Computed values

* Au (Cmcm), substitutional silver, 3.12% Ag doping, +0.8% biaxial strain in the (112̄0) plane: PBE density of electronic states g(E) within roughly 0.4 eV on either side of the Fermi level 0.295 states/eV per atom
* HfWCN (P3m1), neutral nitrogen monovacancy, 36-atom simulation cell: PBE density of electronic states g(E) within roughly 0.4 eV on either side of the Fermi level 0.405 states/eV per atom
* Al4HfZrC5 (R3m), N substituting for C (site 4 of 5), 1 in 15: rev-vdW-DF2 density of electronic states g(E) within roughly 0.4 eV on either side of the Fermi level 0.100 states/eV per atom
* LaAc (P4/mmm): PBEsol+SOC density of electronic states g(E) within roughly 0.4 eV on either side of the Fermi level 1.714 states/eV per atom
* A15 Nb₃Rh: PBE density of electronic states g(E) within roughly 0.4 eV on either side of the Fermi level 0.917 states/eV per atom
* HfC (I4/mmm), with +1% equibiaxial strain applied parallel to (001): PBEsol density of electronic states g(E) within roughly 0.4 eV on either side of the Fermi level 0.150 states/eV per atom
* Sn4S5TeSe2 (Cm), As substituting for S (site 4 of 4), 1 in 10: r2SCAN density of electronic states g(E) within roughly 0.4 eV on either side of the Fermi level 0.162 states/eV per atom
* Li₂AuCd (Fm3̄m), mercury incorporated on the gold sublattice, dopant: Hg, 25%: PW91 (remark: doubtful) density of electronic states g(E) within roughly 0.4 eV on either side of the Fermi level 0.332 states/eV per atom
* Nb₂CN (P3m1), neutral carbon monovacancy, 36-atom simulation cell: r2SCAN density of electronic states g(E) within roughly 0.4 eV on either side of the Fermi level 0.510 states/eV per atom
* CGe₂Si₅ (R3m), gallium incorporated on the germanium sublattice (site 2 of 2), on 1 of 8 sublattice sites: WC density of electronic states g(E) within roughly 0.4 eV on either side of the Fermi level 0.132 states/eV per atom
* Si₄Ge₃C (P4̄3m), aluminum incorporated on the silicon sublattice, dopant: Al, 6.25%: LDA (remark: doubtful) density of electronic states g(E) within roughly 0.4 eV on either side of the Fermi level 0.155 states/eV per atom
* hcp Ru (P6₃/mmc), neutral monovacancy, 36-atom simulation cell: PBEsol density of electronic states g(E) within roughly 0.4 eV on either side of the Fermi level 0.834 states/eV per atom